Simulation summary

When W on the Ti site at the (011) twin boundary in C54 TiSi$_{2}$ (substituting on the most open Ti site, one solute atom per 1.13 nm², with a the shortest axis and c the longest) is calculated with r2SCAN (remark: not checked against measurements), the segregation energy from substitutional solution in the TiSi$_{2}$ bulk (negative when the solute is bound) is 0.28 eV.